- the product complex of the gas-phase protolysis Ru(EtCp)2 + HCl → Ru(EtCp)Cl + EtCpH, singlet; EtCpH: 1-ethylcyclopentadiene: ωB97M-V//ωB97X-D3(BJ) (remark: not checked against measurements) enthalpy at 298 K relative to the separated reactants 37.2 kJ/mol
- the product complex of the gas-phase ligand exchange NiCp2 + AlCl3 → NiCpCl + AlCpCl2, triplet: ωB97M-V//ωB97X-D3(BJ) (remark: not checked against measurements) enthalpy at 298 K relative to the separated reactants -64.9 kJ/mol
- reactant complex of the gas-phase abstraction Ni(acac)2 + CH3 → Ni(CH3C(O)CHC(CH2)O)(acac) + CH4, quartet; acac: acetylacetonate: ωB97M-V//ωB97X-D3(BJ) (remark: not checked against measurements; a ground state's spin is unsure) enthalpy at 298 K relative to the separated reactants -7.9 kJ/mol
- pre-reaction complex of the gas-phase ligand exchange MoO2I2 + Al(CH3)2Cl → MoO2ClI + Al(CH3)2I, in the singlet electronic state: r²SCAN-D4//ωB97X-D3(BJ) (remark: not checked against measurements) enthalpy at 298 K relative to the separated reactants -79.7 kJ/mol
- reactant complex of the gas-phase reaction Al(CH3CH(CH3)O)(CH3)2 + Si(OH)(OSiH3)3 → Al(CH3CH(CH3)O)(CH3)(OH) + Si(CH3)(OSiH3)3, singlet; second reactant: a molecular model of a lone silanol; surface modeled: silica: r²SCAN-D4//ωB97X-D3(BJ) (remark: not checked against measurements) enthalpy at 298 K relative to the separated reactants -96.7 kJ/mol
- product complex of the vapor-phase ligand redistribution HfF4 + Al(CH3)3 → Hf(CH3)F3 + Al(CH3)2F, in the singlet electronic state: PBE0-D3(BJ)//ωB97X-D3(BJ) (remark: not checked against measurements) enthalpy at 298 K relative to the separated reactants -130.2 kJ/mol
- reactant complex of the gas-phase oxidative addition Ru(C2H5)Cp(CO) + HCl → RuH(C2H5)CpCl(CO), in the singlet electronic state: r²SCAN-D4//ωB97X-D3(BJ) (remark: not checked against measurements) enthalpy at 298 K relative to the separated reactants -30.5 kJ/mol
- the reactant complex of the gas-phase oxidative addition Ru(tmm)(CO)2 + CH3OH → RuH(CH3O)(tmm)(CO)2, singlet; tmm: trimethylenemethane: r²SCAN-D4//ωB97X-D3(BJ) (remark: not checked against measurements) enthalpy at 298 K relative to the separated reactants -78.9 kJ/mol
- the reactant complex of the gas-phase reaction MoH2Cp2 + HOSiH2OSiH2OH → MoH(OSiH2OSiH2OH)Cp2 + H2, singlet; second reactant: a molecular model of a pair of neighbouring silanols; surface modeled: silica: r²SCAN-D4//ωB97X-D3(BJ) (remark: not checked against measurements) enthalpy at 298 K relative to the separated reactants -58.3 kJ/mol
- ligand-exchange intermediate for MoF6(g) + AlCl3(g) → MoClF5(g) + AlCl2F(g), singlet state, after bond formation but before bond cleavage: ωB97M-V//ωB97X-D3(BJ) (remark: not checked against measurements) enthalpy at 298 K relative to the separated reactants -43.0 kJ/mol
- intermediate of the gas-phase oxidative addition Rh(EtCp) + H2 → RhH2(EtCp), triplet spin state, new bonds formed and old bonds not yet broken: ωB97M-V//ωB97X-D3(BJ) (remark: not checked against measurements) enthalpy at 298 K relative to the separated reactants -70.2 kJ/mol
- ligand-exchange intermediate for Nb(CH3O)5(g) + Al(CH3)3(g) → Nb(CH3O)4(CH3)(g) + Al(CH3O)(CH3)2(g), singlet state, after bond formation but before bond cleavage: r²SCAN-D4//ωB97X-D3(BJ) (remark: not checked against measurements) enthalpy at 298 K relative to the separated reactants -121.8 kJ/mol
- product complex of the gas-phase silylation Ni(acac)2 + SiH4 → Ni(SiH3)(acac) + Hacac, triplet; Hacac: acetylacetone (enol), acac: acetylacetonate: PBE0-D3(BJ)//ωB97X-D3(BJ) (remark: not checked against measurements; a ground state's spin is unsure) enthalpy at 298 K relative to the separated reactants 71.8 kJ/mol
- reactant complex of the gas-phase oxidative addition Rh(acac) + CH3OH → RhH(CH3O)(acac), triplet; acac: acetylacetonate: r²SCAN-D4//ωB97X-D3(BJ) (remark: not checked against measurements; a ground state's spin is unsure) enthalpy at 298 K relative to the separated reactants -79.3 kJ/mol
- product complex of the gas-phase abstraction Ir(MeCp)(chd) + O → Ir(cyclo[C(CH2)CHCHCHCH])(chd) + OH, triplet; chd: 1,3-cyclohexadiene: PW6B95-D3(BJ)//ωB97X-D3(BJ) (remark: not checked against measurements) enthalpy at 298 K relative to the separated reactants -125.5 kJ/mol
- intermediate of the gas-phase ligand exchange Ru(Me-amd)2(CO)2 + AlH3 → RuH(Me-amd)(CO)2 + AlH2(Me-amd), singlet, with both the old and the new bonds; Me-amd: N,N'-dimethylacetamidinate: PBE0-D3(BJ)//ωB97X-D3(BJ) (remark: not checked against measurements) enthalpy at 298 K relative to the separated reactants -219.2 kJ/mol
- product complex of the vapor-phase ligand redistribution MoO2Cl2 + Al(CH3)3 → MoO2(CH3)Cl + Al(CH3)2Cl, in the singlet electronic state: PBE0-D3(BJ)//ωB97X-D3(BJ) (remark: not checked against measurements) enthalpy at 298 K relative to the separated reactants -146.7 kJ/mol
- reactant complex of the gas-phase abstraction Ir(MeCp)(cod) + CH3 → Ir(cyclo[CH2CH2CHCHCH2CHCHCH])(MeCp) + CH4, doublet; cod: 1,5-cyclooctadiene: r²SCAN-D4//ωB97X-D3(BJ) (remark: not checked against measurements) enthalpy at 298 K relative to the separated reactants -6.2 kJ/mol
- reactant complex of the gas-phase ligand exchange Ru(EtCp)(dmpd) + AlH3 → RuH(EtCp) + AlH2(dmpd), singlet; dmpd: 2,4-dimethylpentadienyl: PW6B95-D3(BJ)//ωB97X-D3(BJ) (remark: not checked against measurements) enthalpy at 298 K relative to the separated reactants -91.1 kJ/mol
- ligand-exchange intermediate for Al(CH3)2Cl(g) + Zn(C2H5)2(g) → Al(C2H5)(CH3)2(g) + Zn(C2H5)Cl(g), singlet state, after bond formation but before bond cleavage: r²SCAN-D4//ωB97X-D3(BJ) (remark: not checked against measurements) enthalpy at 298 K relative to the separated reactants -70.7 kJ/mol
- precursor complex for gas-phase conversion of MoCl5 and Si(OH)(OSiH3)3 into Mo(OH)Cl4 and SiCl(OSiH3)3, doublet; second reactant: a molecular model of a lone silanol; surface modeled: silica: r²SCAN-D4//ωB97X-D3(BJ) (remark: not checked against measurements) enthalpy at 298 K relative to the separated reactants -67.3 kJ/mol
- pre-abstraction complex for AlH(CH3)2 + H → Al(CH3)2 + H2 (gas phase), spin doublet: ωB97M-V//ωB97X-D3(BJ) (remark: not checked against measurements) enthalpy at 298 K relative to the separated reactants -39.3 kJ/mol
- intermediate of the gas-phase reaction Hf(N(CH3)2)3Cp + SiH(NH2)3 → HfH(N(CH3)2)2Cp + Si(NH2)3(N(CH3)2), singlet, with both the old and the new bonds; second reactant: a molecular model of a hydride on nitride; surface modeled: silicon nitride: PW6B95-D3(BJ)//ωB97X-D3(BJ) (remark: not checked against measurements) enthalpy at 298 K relative to the separated reactants -36.8 kJ/mol
- product complex of the gas-phase protolysis Sc(N(CH3)2)3 + HCl → Sc(N(CH3)2)2Cl + HN(CH3)2, in the singlet electronic state: PBE0-D3(BJ)//ωB97X-D3(BJ) (remark: not checked against measurements) enthalpy at 298 K relative to the separated reactants -260.6 kJ/mol